We ran r²SCAN on monoclinic CaAsPN<sub>4</sub> in #9 and found that its minimum optical phonon frequency ω<sub>min</sub> at the Γ point (imaginary modes negative) is 107.0 cm⁻¹, its mean clamped-ion dielectric constant is 4.483 and its static refractive index n(0) averaged over directions is 2.117.
When rhombohedral Ga<sub>5</sub>P<sub>4</sub>As in #160 is calculated with TASK, the conduction-band effective mass is 0.30 m_0.